First-principles data

Task: estimate the DFT-r2SCAN result for a Zn atom (neighbours O at 1.88, 1.92 and 1.95 Å; H at 1.67 Å; nearest metal Zn at 2.96 Å; 1.67 Å from the defect) at interstitial H (charge -1; as H on metal; nearest metals Zn at 1.7 Å, In at 1.8 Å, In at 3.1 Å, Zn at 3.1 Å and In at 3.3 Å) in amorphous In-Zn-O with In:Zn = 1:1 (remark: not checked against measurements; a learned potential made the glass; usually not the lowest form at this charge; includes a lasting rearrangement of the glass; without the cell's charged background, about 0.2 eV higher per unit of positive charge; with the core hole its sign may differ).
Answer: initial-state Zn 1s core-level shift (CLS) from the mean Zn binding energy in the defect-free film 0.12 eV and initial-state ΔBE(Zn 1s) vs. the same atom without the defect 0.52 eV

Task: estimate the DFT-r2SCAN result for an In atom (bonded to 6 O; 3.84 Å from the defect) at an O vacancy holding one H (charge +1; as H on metal; the missing O was bonded to 2 In, 1 Ga and 1 Zn; nearest metals Ga at 2.0 Å, Zn at 2.2 Å, In at 2.4 Å, In at 2.6 Å and In at 2.8 Å) in amorphous indium gallium zinc oxide with an atomic ratio of In:Ga:Zn = 4:1:1 (remark: such values missed their lab check, which had only other elements; a learned potential made the glass).
Answer: C_Q(¹¹⁵In) 338 MHz and asymmetry parameter of the nuclear quadrupole interaction 0.88

Q: What does r2SCAN on a learned potential's geometries give for one additional Cl atom incorporated in an amorphous TaN matrix (mean over cells) (remark: a learned potential made the glass; too high, as those sites weren't relaxed in DFT)?
A: The median energy of its other sites above the most stable is 4.07 eV.

Task: estimate the DFT-r2SCAN result for As-doped 3C-SiC (F-43m) with 6.25% of the Si sites substituted (3.0×10²¹ cm⁻³) (periodic array of neutral dopants, at the undoped r2SCAN lattice, no spin-orbit coupling) (remark: the same calculation in HSE06 missed its lab check).
Answer: calculated energy gap change of the dopant-free host with an equal number of excess electrons in a homogeneous neutralizing background -0.027 eV, m*_e,opt of the undoped host at matched carrier density with jellium compensation 0.411 m0 and intraband plasma frequency of the pure host at equal electron doping with a homogeneous neutralizing background 3.18 eV